{"formula": "Fe₃Co₂Ni", "sg": "P4/mmm, No. 123", "xc": "SevenNet-l3i5 (machine-learned potential)", "elastic modulus C44 [GPa]": 149.6}
{"formula": "Pb₆S₅Se", "sg": "P3̄m1, No. 164", "xc": "PET-OMat-S (machine-learned potential)", "elastic modulus C44 [GPa]": 40.35, "VRH Poisson's ratio": 0.272, "aggregate compressional wave velocity V_P [km/s]": 3.323, "aggregate shear-wave velocity V_S [km/s]": 1.859, "Θ_D (elastic) [K]": 204.0}
{"formula": "In2PSb", "sg": "R3m", "xc": "PET-OMAD-S (machine-learned potential)", "elastic modulus C44 [GPa]": 18.75, "VRH Poisson's ratio": 0.312, "theoretical Vickers hardness (H_v, empirical model) [GPa]": 3.239}
{"formula": "ZrTaNb₂N₄", "sg": "P3m1, No. 156", "xc": "PET-MAD-S 1.6 (machine-learned potential)", "elastic modulus C44 [GPa]": 171.8}
{"formula": "Al₂Ga₃As₃Sb₂", "sg": "R3m, No. 160", "xc": "MACE-MPA-0 (machine-learned potential)", "elastic modulus C44 [GPa]": 24.00, "largest normal-mode wavenumber at the simulation cell's Brillouin-zone center [1/cm]": 335.0, "mixing energy relative to Ga₅As₃Sb₂ and Al₅As₃Sb₂ in the R3m structure [meV/atom]": -2.867}
{"formula": "In₄Ga₃PAs₆", "sg": "R3m, No. 160", "xc": "SevenNet-0 (machine-learned potential)", "elastic modulus C44 [GPa]": 18.78, "VRH Poisson's ratio": 0.311, "theoretical Vickers hardness (H_v, empirical model) [GPa]": 3.221}
{"formula": "Hg₂Zn₂S₃Se", "sg": "P3m1, No. 156", "xc": "Stillinger-Weber (force field)", "elastic modulus C44 [GPa]": 27.07, "VRH Poisson's ratio": 0.329, "aggregate compressional wave velocity V_P [km/s]": 4.258, "aggregate shear-wave velocity V_S [km/s]": 2.151, "Θ_D (elastic) [K]": 251.5}
{"formula": "InGaS₂", "sg": "P6̄m2, No. 187", "xc": "PET-OMat-S+D3(BJ) (machine-learned potential)", "elastic modulus C44 [GPa]": 9.34}
{"formula": "Au₄Ag", "sg": "R3̄m, No. 166", "xc": "EAM (force field)", "elastic modulus C44 [GPa]": 25.19, "VRH Poisson's ratio": 0.407, "aggregate compressional wave velocity V_P [km/s]": 3.286, "aggregate shear-wave velocity V_S [km/s]": 1.299, "Θ_D (elastic) [K]": 170.7}
{"formula": "Al₅GaSb₂As₄", "sg": "P3m1, No. 156", "xc": "PET-OMAD-S (machine-learned potential)", "elastic modulus C44 [GPa]": 29.62, "largest normal-mode wavenumber at the simulation cell's Brillouin-zone center [1/cm]": 360.5}
{"formula": "BiSbSe₃", "sg": "R3m, No. 160", "xc": "PBEsol+D3", "elastic modulus C44 [GPa]": 43.53, "VRH Poisson's ratio": 0.254}
{"formula": "ScZnAlO₄", "sg": "R3m, No. 160", "xc": "SevenNet-l3i5 (machine-learned potential)", "elastic modulus C44 [GPa]": 63.86, "VRH Poisson's ratio": 0.328, "aggregate compressional wave velocity V_P [km/s]": 7.864, "aggregate shear-wave velocity V_S [km/s]": 3.982, "Θ_D (elastic) [K]": 595.3}
{"formula": "RhCo₂", "sg": "P3̄m1, No. 164", "xc": "SevenNet-0 (machine-learned potential)", "elastic modulus C44 [GPa]": 58.18}
{"formula": "Hf2TaC3", "sg": "I4/mmm", "xc": "MACE-MPA-0 (machine-learned potential)", "elastic modulus C44 [GPa]": 212.5}
{"formula": "CoNiCu", "sg": "I4mm, No. 107", "xc": "PET-OMat-S (machine-learned potential)", "elastic modulus C44 [GPa]": 111.5, "VRH Poisson's ratio": 0.307, "aggregate compressional wave velocity V_P [km/s]": 5.554, "aggregate shear-wave velocity V_S [km/s]": 2.928, "Θ_D (elastic) [K]": 436.4}
{"formula": "GdY2N3", "sg": "P-3m1", "xc": "SevenNet-l3i5+D3(BJ) (machine-learned potential)", "elastic modulus C44 [GPa]": 104.4}
{"formula": "Hf₃ZrAl₄N₈", "sg": "P3̄m1, No. 164", "xc": "PET-OMat-S (machine-learned potential)", "elastic modulus C44 [GPa]": 120.0, "largest normal-mode wavenumber at the simulation cell's Brillouin-zone center [1/cm]": 679.8, "mixing energy relative to ZrAlN₂ and HfAlN₂ in the P3̄m1 structure [meV/atom]": -1.350, "VRH Poisson's ratio": 0.222, "aggregate compressional wave velocity V_P [km/s]": 7.297, "aggregate shear-wave velocity V_S [km/s]": 4.363}
{"formula": "TiNbFe₄", "sg": "P6₃mc, No. 186", "xc": "PET-OMat-S (machine-learned potential)", "elastic modulus C44 [GPa]": 54.83}
{"formula": "Ti₄Mo₃WC₄N₄", "sg": "P3m1, No. 156", "xc": "MACE-MPA-0 (machine-learned potential)", "elastic modulus C44 [GPa]": 26.29, "largest normal-mode wavenumber at the simulation cell's Brillouin-zone center [1/cm]": 489.3, "mixing energy relative to TiWCN and TiMoCN in the P3m1 structure [meV/atom]": 2.355, "VRH Poisson's ratio": 0.384}
{"formula": "Zn2SeS", "sg": "P-4m2", "xc": "Stillinger-Weber (force field)", "elastic modulus C44 [GPa]": 46.01, "VRH Poisson's ratio": 0.316, "aggregate compressional wave velocity V_P [km/s]": 5.297, "aggregate shear-wave velocity V_S [km/s]": 2.746, "Θ_D (elastic) [K]": 329.2}
{"formula": "Ga₂Al₂As₃Sb", "sg": "R3m, No. 160", "xc": "PBE", "elastic modulus C44 [GPa]": 32.06, "VRH Poisson's ratio": 0.283, "theoretical Vickers hardness (H_v, empirical model) [GPa]": 4.410, "aggregate compressional wave velocity V_P [km/s]": 4.667, "aggregate shear-wave velocity V_S [km/s]": 2.568, "Θ_D (elastic) [K]": 290.2}
{"formula": "HgZnSeTe", "sg": "R3m, No. 160", "xc": "PBE", "remark": "doubtful", "elastic modulus C44 [GPa]": 15.19, "VRH Poisson's ratio": 0.342, "aggregate compressional wave velocity V_P [km/s]": 3.056, "aggregate shear-wave velocity V_S [km/s]": 1.498, "Θ_D (elastic) [K]": 161.3}
{"formula": "Hf₂Se₃S", "sg": "P3̄m1, No. 164", "xc": "SevenNet-l3i5+D3(BJ) (machine-learned potential)", "elastic modulus C44 [GPa]": 12.59, "largest normal-mode wavenumber at the simulation cell's Brillouin-zone center [1/cm]": 303.4, "mixing energy relative to HfS₂ and HfSe₂ in the P3̄m1 structure [meV/atom]": 5.437}
{"formula": "NbMoSe₂Te₂", "sg": "P6̄m2, No. 187", "xc": "PBE+D3(BJ)", "elastic modulus C44 [GPa]": 23.96, "VRH Poisson's ratio": 0.241}